{"formula": "Sc-doped InGaZnO4 (R3m, 25% of Ga sites substituted, 3.1×10²¹ cm⁻³)", "case": "crystal with Ga and Zn in separate layers, periodic array of neutral dopants, at the undoped r2SCAN lattice, site symmetry 3m", "xc": "r²SCAN", "remark": "not checked against measurements", "avg. NN bond length at the Sc atom [angstrom]": 2.016, "shortest Sc nearest-neighbor distance [angstrom]": 1.985, "longest Sc nearest-neighbor bond length [angstrom]": 2.072, "distance of Sc from the ideal lattice position [angstrom]": 0.03, "avg. NN bond length of the replaced host atom (undoped) [angstrom]": 1.932}